| formula | symmetry | system | theory | remark | formation energy E_f [eV] |
|---|---|---|---|---|---|
| Si5C2Sn3 | Cm, no. 8 | neutral Sn on the Si site (SnSi) (next to 3 Si and 1 Sn), 30-atom cell, from the pure elements | HSE06 | doubtful: it includes the strain energy of another functional's geometry | 0.41 |
| KZnSb | P-6m2, no. 187 | neutral vacant Zn site (VZn), 24-atom cell, from the pure elements | vdW-DF | doubtful | 1.08 |
| TiRhCuSn | F-43m, no. 216 | neutral Ti on the Cu site (TiCu), 32-atom cell, from the pure elements | r²SCAN | - | -0.53 |
| SnGeSe2 | P3m1, no. 156 | neutral Ge on the Sn site (GeSn) (site 2 of 3), 36-atom cell, from the pure elements | PET-MAD-S 1.6 (machine-learned potential) | - | 0.47 |
| Hf3GeN2 | P6_3/mmc, no. 194 | neutral Hf self-interstitial (Hf_i), 48-atom cell, from the pure elements | mBEEF | doubtful: it includes the strain energy of another functional's geometry | 2.13 |
| NiCu3Al6 | P3m1, no. 156 | neutral vacant Al site (VAl) (site 1 of 6), 30-atom cell, from the pure elements | r²SCAN | - | 1.34 |
| InGa3As3Sb | R3m, no. 160 | neutral vacant In site (VIn), 32-atom cell, from the pure elements | r²SCAN | - | 0.95 |
| Sc2CuAl | P4/mmm | neutral Sc vacancy, 32-atom cell, from the pure elements | MACE-MPA-0 (machine-learned potential) | - | 1.82 |